Simulation summary

| crystal | case | theory | remark | ΔE_seg for the lowest-energy segregation site, bulk TiSi2 substitutional reference (negative = attractive) [eV] |
|---|---|---|---|---|
| Cl replacing Si at the bcc Ta(110)/C54 TiSi2(001) coincidence interface | one solute atom every 1.18 nm², tantalum strained 1.6% and 0.2% to fit a 6:15 ratio of surface cells at 10.7° rotation, in the setting with a shortest and c longest | PBEsol | not checked against measurements; an idealized interface, with no sites tried inside the Ta | -0.84 |
| Mo substituting for Ti at the (131) twin boundary in C54 TiSi2 | one solute atom per 0.73 nm², with a the shortest axis and c the longest | r²SCAN | not checked against measurements | 0.07 |